DFT results

Q: What does r2SCAN+rVV10 give for cubic YZn (100) on a cubic TaN (100) substrate?
A: The ideal work of separation (W_sep) is 2.70 J/m^2, the smallest cross-interface atomic separation is 2.39 angstrom and the Φ(YZn) − Φ(TaN) is 0.130 eV.

Q: What does r2SCAN+rVV10 give for P-43m Cu3VSe4(110) on Cmc21 BaMgF4(010)?
A: The ideal work of separation (W_sep) is 0.473 J/m^2, the smallest cross-interface atomic separation is 1.96 angstrom and the potential step due to the interface dipole is 0.414 eV.

Task: estimate the r2SCAN+rVV10 result for P63/mmc WS2(0001) on P42/mnm NiF2(101).
Answer: ideal work of separation (W_sep) 0.374 J/m^2, smallest cross-interface atomic separation 2.92 angstrom and potential step due to the interface dipole -0.365 eV

Q: What does r2SCAN+rVV10 give for rhombohedral CaPdF6 (01-12) on a cubic SrTiO3 (110) substrate?
A: The ideal work of separation (W_sep) is 1.03 J/m^2, the smallest cross-interface atomic separation is 2.11 angstrom and the potential step due to the interface dipole is 0.444 eV.

Q: What does r2SCAN+rVV10 give for monoclinic TaTe2 (20-1) on a hexagonal V2AlC (0001) substrate?
A: The ideal work of separation (W_sep) is 2.07 J/m^2, the smallest cross-interface atomic separation is 2.58 angstrom and the Φ(TaTe2) − Φ(V2AlC) is -0.0142 eV.

Task: estimate the r2SCAN+rVV10 result for Fm-3m NbN(100) on Pna21 CdP2(010) (remark: this method failed a lab check: work of separation).
Answer: ideal work of separation (W_sep) 1.21 J/m^2

Q: What does r2SCAN+rVV10 give for hexagonal Ti5Si3 (0001) on a cubic Nb3Sn (111) substrate?
A: The ideal work of separation (W_sep) is 4.15 J/m^2, the smallest cross-interface atomic separation is 2.44 angstrom and the Φ(Ti5Si3) − Φ(Nb3Sn) is 0.673 eV.

Task: estimate the r2SCAN+rVV10 result for I4/mmm La2BiO2(101) on Fm-3m ZrO2(111) (remark: this method failed a lab check: work of separation).
Answer: ideal work of separation (W_sep) 1.02 J/m^2

Task: estimate the r2SCAN+rVV10 result for tetragonal Sn (100) on an orthorhombic CaAg (111) substrate, lattice match 3.
Answer: ideal work of separation (W_sep) 1.50 J/m^2, smallest cross-interface atomic separation 2.85 angstrom and Φ(Sn) − Φ(CaAg) 0.784 eV

Task: estimate the r2SCAN+rVV10 result for cubic Bi4Si3O12 (110) on a cubic GaAs (110) substrate.
Answer: ideal work of separation (W_sep) 0.635 J/m^2, smallest cross-interface atomic separation 1.83 angstrom and potential step due to the interface dipole 0.0295 eV

Task: estimate the r2SCAN+rVV10 result for orthorhombic GdGaO3 (100) on a cubic Gd2O3 (110) substrate.
Answer: ideal work of separation (W_sep) 1.76 J/m^2, smallest cross-interface atomic separation 2.22 angstrom and potential step due to the interface dipole 1.25 eV

Task: estimate the r2SCAN+rVV10 result for cubic K (110) on a cubic ZnS (110) substrate (remark: this method failed a lab check: work of separation).
Answer: ideal work of separation (W_sep) 0.462 J/m^2

Task: estimate the r2SCAN+rVV10 result for tetragonal PdSe (001) on a cubic GaAs (100) substrate, lattice match 2.
Answer: ideal work of separation (W_sep) 1.25 J/m^2, smallest cross-interface atomic separation 2.36 angstrom and potential step due to the interface dipole 0.410 eV

Task: estimate the r2SCAN+rVV10 result for cubic CoSi2 (110) on a cubic Cu (110) substrate, lattice match 4.
Answer: ideal work of separation (W_sep) 3.06 J/m^2, smallest cross-interface atomic separation 2.20 angstrom and Φ(CoSi2) − Φ(Cu) 0.477 eV

Q: What does r2SCAN+rVV10 give for Fm-3m Pt(110) on P63/mcm Zr5Ge3(10-10)?
A: The ideal work of separation (W_sep) is 5.50 J/m^2, the smallest cross-interface atomic separation is 2.45 angstrom and the Φ(Pt) − Φ(Zr5Ge3) is 1.84 eV.

Task: estimate the r2SCAN+rVV10 result for Fm-3m GeTe(100) on Fm-3m NiO(100).
Answer: ideal work of separation (W_sep) 0.967 J/m^2, smallest cross-interface atomic separation 2.61 angstrom and potential step due to the interface dipole -0.288 eV

Q: What does r2SCAN+rVV10 give for R-3m KPrO2(10-14) on Fd-3m Si(110)?
A: The ideal work of separation (W_sep) is 0.835 J/m^2, the smallest cross-interface atomic separation is 1.63 angstrom and the potential step due to the interface dipole is -2.45 eV.

Q: What does r2SCAN+rVV10 give for I41/amd Sn(100) on Cmcm CaTi2O4(001)?
A: The ideal work of separation (W_sep) is 1.37 J/m^2, the smallest cross-interface atomic separation is 3.23 angstrom and the Φ(Sn) − Φ(CaTi2O4) is 1.29 eV.

Task: estimate the r2SCAN+rVV10 result for cubic RuAl (110) on a cubic Ag (110) substrate.
Answer: ideal work of separation (W_sep) 2.70 J/m^2, smallest cross-interface atomic separation 2.67 angstrom and Φ(RuAl) − Φ(Ag) 0.629 eV

Q: What does r2SCAN+rVV10 give for orthorhombic Zr2Se (100) on a cubic TbZn (110) substrate?
A: The ideal work of separation (W_sep) is 1.82 J/m^2, the smallest cross-interface atomic separation is 2.72 angstrom and the Φ(Zr2Se) − Φ(TbZn) is 0.331 eV.

Q: What does r2SCAN+rVV10 give for P63/mmc Ti(10-10) on I41/amd YPO4(100), fit 3 (remark: this method failed a lab check: work of separation)?
A: The ideal work of separation (W_sep) is 1.36 J/m^2.

Task: estimate the r2SCAN+rVV10 result for rhombohedral SnSb2Te4 (0001) on a tetragonal CuAlTe2 (110) substrate.
Answer: ideal work of separation (W_sep) 0.169 J/m^2, smallest cross-interface atomic separation 2.80 angstrom and potential step due to the interface dipole -0.638 eV

Q: What does r2SCAN+rVV10 give for trigonal Ta2C (01-11) on a cubic Al (111) substrate?
A: The ideal work of separation (W_sep) is 3.05 J/m^2, the smallest cross-interface atomic separation is 2.27 angstrom and the Φ(Ta2C) − Φ(Al) is 0.452 eV.

Task: estimate the r2SCAN+rVV10 result for orthorhombic Si2N2O (010) on a cubic Si (111) substrate.
Answer: ideal work of separation (W_sep) 2.34 J/m^2, smallest cross-interface atomic separation 1.77 angstrom and potential step due to the interface dipole 0.202 eV